Calculated properties

| formula | space group | method | result |
|---|---|---|---|
| Bi₂CaO₆Sn | R3 | HSE12 | theoretical minimum direct band gap 4.805 eV; Hill-averaged shear modulus GH 31.29 GPa; VRH Young's modulus 79.52 GPa; elastic constant C11 142.1 GPa; elastic constant C12 79.78 GPa; elastic constant C13 12.93 GPa |
| B5P2AsBi2 | C2 | HSE06 | theoretical minimum direct band gap 2.124 eV |